Calculated properties

We ran r²SCAN+rVV10 and r²SCAN on AgAlTeSe (Cc) and found that its elastic constant (C44) is 23.4 GPa, its elastic constant (C55) is 22.2 GPa, its elastic constant (C66) is 12.4 GPa, its elastic constant (C15) is -1.6 GPa, its elastic constant (C25) is 1.9 GPa and its elastic constant (C35) is -0.4 GPa. When SnHPO3 (Cc) is calculated with r²SCAN+rVV10 and r²SCAN, the elastic constant (C11) is 80.9 GPa, the elastic constant (C12) is 13.6 GPa, the elastic constant (C13) is 14.8 GPa, the elastic constant (C22) is 38.3 GPa, the elastic constant (C23) is 8.8 GPa and the elastic constant (C33) is 42.7 GPa. We ran r2SCAN on Ag2HfF6 (P-62m) and found that its elastic constant (C11) is 123 GPa, its elastic constant (C12) is 90.8 GPa, its elastic constant (C13) is 57.5 GPa, its elastic constant (C33) is 149 GPa and its elastic constant (C44) is 13.9 GPa. When MnGaMoO6 (P42nm) is calculated with r²SCAN+U and HSE06, the elastic constant (C11) is 306 GPa, the elastic constant (C12) is 195 GPa, the elastic constant (C13) is 166 GPa, the elastic constant (C33) is 474 GPa, the elastic constant (C44) is 131 GPa and the elastic constant (C66) is 216 GPa. When Ga3Al2P3S3 (Pmm2) is calculated with r2SCAN, the elastic constant (C44) is 35.7 GPa, the elastic constant (C55) is 51.3 GPa and the elastic constant (C66) is 17.1 GPa. When RhF4 (Fdd2) is calculated with PBEsol+U, the elastic constant (C11) is 77.4 GPa, the elastic constant (C12) is 49.8 GPa, the elastic constant (C13) is 21.6 GPa, the elastic constant (C22) is 87.2 GPa, the elastic constant (C23) is 27.3 GPa and the elastic constant (C33) is 30.0 GPa. When C6H4MoN6O8Zn2 (I-42m) is calculated with r²SCAN+rVV10 and r²SCAN, the elastic constant (C11) is 25.9 GPa, the elastic constant (C12) is 22.3 GPa, the elastic constant (C13) is 1.1 GPa, the elastic constant (C33) is 2.8 GPa, the elastic constant (C44) is 2.9 GPa and the elastic constant (C66) is 12.5 GPa. We ran r2SCAN on Cu2SiTe2Se (Cmc21) and found that its elastic constant (C11) is 105 GPa, its elastic constant (C12) is 46.3 GPa, its elastic constant (C13) is 33.5 GPa, its elastic constant (C22) is 103 GPa, its elastic constant (C23) is 32.3 GPa and its elastic constant (C33) is 122 GPa. We ran r2SCAN on K3Ta(O2)4 (I-42m) and found that its elastic constant (C11) is 90.3 GPa, its elastic constant (C12) is 28.7 GPa, its elastic constant (C13) is 16.9 GPa, its elastic constant (C33) is 54.1 GPa, its elastic constant (C44) is 12.7 GPa and its elastic constant (C66) is 17.1 GPa. When ZrSnO4 (I-4m2) is calculated with r2SCAN, the elastic constant (C11) is 321 GPa, the elastic constant (C12) is 98.6 GPa, the elastic constant (C13) is 137 GPa, the elastic constant (C33) is 230 GPa, the elastic constant (C44) is 25.9 GPa and the elastic constant (C66) is 37.2 GPa. We ran r²SCAN+rVV10 and HSE06 on Mg4MnSe5 (I-4) and found that its elastic constant (C16) is 7.3 GPa. We ran r2SCAN on wurtzite-stannite Cu2MgSiSe4 and found that its elastic constant (C44) is 22.0 GPa, its elastic constant (C55) is 22.4 GPa and its elastic constant (C66) is 24.1 GPa. When Ca4Hf4O11 (Pm) is calculated with r2SCAN, the elastic constant (C44) is 89.4 GPa, the elastic constant (C55) is 108 GPa, the elastic constant (C66) is 79.4 GPa, the elastic constant (C15) is 0.2 GPa, the elastic constant (C25) is 1.1 GPa and the elastic constant (C35) is -0.7 GPa. When Li2O2 (P-6m2) is calculated with r2SCAN, the elastic constant (C11) is 177 GPa, the elastic constant (C12) is 67.0 GPa, the elastic constant (C13) is -7.4 GPa, the elastic constant (C33) is 266 GPa and the elastic constant (C44) is 12.1 GPa. When Cu3TaTe2Se2 (Cmm2) is calculated with r²SCAN+rVV10 and r²SCAN, the elastic constant (C11) is 88.5 GPa, the elastic constant (C12) is 23.2 GPa, the elastic constant (C13) is 22.3 GPa, the elastic constant (C22) is 68.5 GPa, the elastic constant (C23) is 20.1 GPa and the elastic constant (C33) is 76.0 GPa. We ran r2SCAN on KZn2(BO3)Br2 (R32) and found that its elastic constant (C11) is 89.6 GPa, its elastic constant (C12) is 36.4 GPa, its elastic constant (C13) is 20.4 GPa, its elastic constant (C33) is 31.6 GPa, its elastic constant (C44) is 6.3 GPa and its elastic constant (C14) is 3.1 GPa. When Ta3Sb(PO4)6 (R3) is calculated with r2SCAN, the elastic constant (C15) is 2.9 GPa. We ran r2SCAN on BeGeAsP (I212121) and found that its elastic constant (C44) is 77.0 GPa, its elastic constant (C55) is 77.2 GPa and its elastic constant (C66) is 78.5 GPa. When EuSnF7 (P21) is calculated with r²SCAN and HSE06, the elastic constant (C11) is 64.1 GPa, the elastic constant (C12) is 31.2 GPa, the elastic constant (C13) is 24.6 GPa, the elastic constant (C22) is 49.2 GPa, the elastic constant (C23) is 15.3 GPa and the elastic constant (C33) is 129 GPa. We ran r²SCAN+U and HSE06 on Bi12CoO20 sillenite and found that its elastic constant (C11) is 127 GPa, its elastic constant (C12) is 29.6 GPa and its elastic constant (C44) is 23.6 GPa. We ran r²SCAN and HSE06 on alpha-Eu2GeS4 and found that its elastic constant (C44) is 21.1 GPa, its elastic constant (C55) is 27.4 GPa, its elastic constant (C66) is 18.5 GPa, its elastic constant (C15) is -11.1 GPa, its elastic constant (C25) is 0.2 GPa and its elastic constant (C35) is 3.1 GPa. When GaAl2N3 (Cm) is calculated with r2SCAN, the elastic constant (C46) is 7.4 GPa. We ran r2SCAN on LaBiO2S (P3m1) and found that its elastic constant (C11) is 155 GPa, its elastic constant (C12) is 76.7 GPa, its elastic constant (C13) is 77.1 GPa, its elastic constant (C33) is 162 GPa, its elastic constant (C44) is 50.1 GPa and its elastic constant (C14) is -4.6 GPa. We ran r2SCAN on Bi6ZrO8(PO4)2 (C2) and found that its elastic constant (C11) is 87.5 GPa, its elastic constant (C12) is 27.6 GPa, its elastic constant (C13) is 47.0 GPa, its elastic constant (C22) is 156 GPa, its elastic constant (C23) is 32.2 GPa and its elastic constant (C33) is 131 GPa. When åkermanite-type Sr2CuSi2O7 is calculated with r²SCAN and HSE06, the elastic constant (C11) is 170 GPa, the elastic constant (C12) is 83.7 GPa, the elastic constant (C13) is 59.1 GPa, the elastic constant (C33) is 139 GPa, the elastic constant (C44) is 36.6 GPa and the elastic constant (C66) is 58.2 GPa. When SrZn(AsO4)(OH) (P212121) is calculated with r2SCAN, the elastic constant (C44) is 33.4 GPa, the elastic constant (C55) is 35.3 GPa and the elastic constant (C66) is 46.7 GPa. We ran r²SCAN+rVV10 and r²SCAN on HgCd2Te3 (Cc) and found that its elastic constant (C46) is -5.5 GPa. When Cu2CdGeTeS3 (Cm) is calculated with r2SCAN, the elastic constant (C11) is 118 GPa, the elastic constant (C12) is 36.7 GPa, the elastic constant (C13) is 55.3 GPa, the elastic constant (C22) is 111 GPa, the elastic constant (C23) is 59.4 GPa and the elastic constant (C33) is 86.8 GPa. When Pb4Zr3TiO12 (Pm) is calculated with r2SCAN, the elastic constant (C44) is 55.2 GPa, the elastic constant (C55) is 69.3 GPa, the elastic constant (C66) is 59.5 GPa, the elastic constant (C15) is 15.9 GPa, the elastic constant (C25) is 10.5 GPa and the elastic constant (C35) is 15.4 GPa. When K3VO4 (I-42m) is calculated with r2SCAN, the elastic constant (C11) is 53.4 GPa, the elastic constant (C12) is 27.9 GPa, the elastic constant (C13) is 33.7 GPa, the elastic constant (C33) is 44.8 GPa, the elastic constant (C44) is 11.4 GPa and the elastic constant (C66) is 7.7 GPa. When KNiP3O9 (R3) is calculated with r²SCAN+U and HSE06, the elastic constant (C15) is -2.5 GPa. We ran r2SCAN on chalcopyrite-type ZnSnP2 and found that its elastic constant (C11) is 112 GPa, its elastic constant (C12) is 54.3 GPa, its elastic constant (C13) is 54.4 GPa, its elastic constant (C33) is 115 GPa, its elastic constant (C44) is 57.2 GPa and its elastic constant (C66) is 56.8 GPa.